{"formula": "Pd3Ag8", "sg": "C2/m", "case": "(001) surface, 9.8 Å film", "xc": "r2SCAN meta-GGA", "average nearest-neighbor distance ⟨dNN⟩ [Å]": 2.802, "slab thickness d between the centres of the outermost atoms [Å]": 8.917, "shortest interatomic contact [Å]": 2.783}